Computed values

formula, space group, theory, elastic stiffness constant C44 [GPa], elastic stiffness constant C55 [GPa], elastic stiffness constant C66 [GPa], elastic stiffness constant C15 [GPa], elastic stiffness constant C25 [GPa], elastic stiffness constant C35 [GPa]
PbNaB₅O₉, P2₁/c, r2SCAN, 18.5, 30.8, 33.5, 15.7, 0.0, -10.4